YHf2NbO8 (I-4m2) was studied in MACE-MPA-0+D3(BJ) (machine-learned potential), where its lowest ω_opt(Γ) (< 0 if imaginary) equals -134.6 cm^-1.
Within MACE-MPA-0 (machine-learned potential), U3Fe2NiAl3 (P-62m) is found to have a lowest ω_opt(Γ) (< 0 if imaginary) of -84.62 cm^-1.
TaIrCuIn (F-43m) was studied in optPBE-vdW, where its lowest ω_opt(Γ) (< 0 if imaginary) equals 102.3 cm^-1.
Within PET-OMAD-S (machine-learned potential), CuIn3Bi3 (Fmm2) (remark: doubtful: it relaxed to a cell whose proportions differ from the given one's by over 8%) is found to have a lowest ω_opt(Γ) (< 0 if imaginary) of -34.02 cm^-1.
Within rev-vdW-DF2, YPo (P63/mmc) is found to have a lowest ω_opt(Γ) (< 0 if imaginary) of 76.01 cm^-1.
KHgTlCl6 (P312) was studied in PBEsol, where its lowest ω_opt(Γ) (< 0 if imaginary) equals 29.75 cm^-1, its relative permittivity εr (electronic contribution, averaged over directions) equals 3.316 and its direction-averaged n(0) equals 1.821.
ordered TaGa0.75Al0.25 (Pmm2) was studied in PET-OMat-S (machine-learned potential), where its lowest ω_opt(Γ) (< 0 if imaginary) equals 36.45 cm^-1.
AuCd4 (I4/m) was studied in SevenNet-l3i5 (machine-learned potential), where its lowest ω_opt(Γ) (< 0 if imaginary) equals 53.32 cm^-1.